Compound  Symmetry  System  Theory  Remark  Result
GaS  Pnnm  started as P21/c  DFT (PBEsol)  doubtful  mean distance to the nearest neighbour 2.326 Å; lattice constant a 4.602 Å; lattice constant b 9.582 Å; shortest distance from Ga to another atom 2.326 Å
Ca2TiRh3  R-3m  +3.6% biaxial strain in the (11-20) plane, other dimensions held  r2SCAN meta-GGA  -  mean distance to the nearest neighbour 2.744 Å; shortest distance from Rh to its first shell of neighbours 2.612 Å; longest distance from Rh to its first shell of neighbours 3.313 Å
Cr3Au5  Cmmm  +3% biaxial strain in the (001) plane, other dimensions held  DFT (PBEsol)  not the ground state  mean distance to the nearest neighbour 2.794 Å; shortest distance from Cr to its first shell of neighbours 2.710 Å; longest distance from Cr to its first shell of neighbours 3.170 Å
W4C3  R-3m  on the lattice of V4C3  r2SCAN meta-GGA  -  mean distance to the nearest neighbour 2.044 Å; mean distance from the W site to its first shell of neighbours 2.060 Å